Calculated properties

- monoclinic AuAsOSe (P2_1): r2SCAN shifted to the HSE06 gap calculated onset above band gap 0.16 eV, onset of direct absorption at 10 per μm 3.12 eV, direct absorption at 589 nm 0.00 per μm, efficiency of an ideal solar cell 0.5 μm thick by direct absorption 7.5 %